Computed values

According to transition-state theory on r²SCAN+rVV10 (no better than guessing on published processes), the initial uptake of tetrakis(dimethylamido)zirconium after the inhibitor (dimethylamino)trimethylsilane (100 Pa; a layer with a one-molecule gap in each cell wherever it stays) on pristine Cu(111) against hydroxylated m-ZrO2(-111) carrying 4.5 μ-OH per nm² (precursor partial pressure 10 Pa) (remark: this method missed its lab check on sticking probabilities; first steps on ideal surfaces, not a film's selectivity; this approach missed its lab check on selectivity) has a base-10 logarithm of the uptake rate on Cu(111) relative to ZrO2 at 150 °C of 3.1.